| Formula | Symmetry | Case | Theory | Remark | Energy of formation [eV/atom] | experiment |
|---|---|---|---|---|---|---|
| ordered W<sub>0.5</sub>Mo<sub>0.5</sub>N | P6<sub>3</sub>/mmc, No. 194 | - | LAK | doubtful: it includes the strain energy of another functional's geometry | -0.35 | - |
| Co<sub>3</sub>GeSi<sub>2</sub>Ti<sub>3</sub> | P-62m, No. 189 | - | r²SCAN | doubtful: it includes the strain energy of another functional's geometry | -0.65 | - |
| K2AlF5 | P4/mmm | - | GGA-PBEsol | - | -3.27 | - |
| Sc4Zr3O12 | R-3 | - | SevenNet-0+D3(BJ) (machine-learned potential) | - | -3.50 | - |
| BiSbIBr5 | - | sheet | GGA-PBE | - | -0.77 | - |
| ordered Mg<sub>0.5</sub>Cd<sub>0.5</sub>S<sub>0.5</sub>Se<sub>0.5</sub> | P3m1, No. 156 | - | MACE-MPA-0 (machine-learned potential) | - | -0.98 | - |
| ordered Hf<sub>0.75</sub>Ti<sub>0.25</sub>O<sub>2</sub> | Immm, No. 71 | - | GGA-PBEsol | - | -3.52 | - |
| SnSiO4 | I41/amd | - | MACE-MPA-0+D3(BJ) (machine-learned potential) | - | -2.33 | - |
| TlCl | Fm-3m | - | LAK | doubtful: it includes the strain energy of another functional's geometry | -1.37 | TlCl (Pm-3m): formation enthalpy = -204.1 kJ/mol (298 K) |
| Co<sub>2</sub>IrNi<sub>4</sub>PtSi<sub>8</sub> | Cm, No. 8 | - | GGA-PBEsol | - | -0.64 | - |
| Hf3SiO8 | Immm | - | r²SCAN | - | -3.42 | - |
| ordered W<sub>0.5</sub>Mo<sub>0.5</sub>Te<sub>2</sub> | Pmma, No. 51 | 2D form, 1 layer | SevenNet-0 (machine-learned potential) | doubtful: it includes the strain energy of another functional's geometry | -0.27 | - |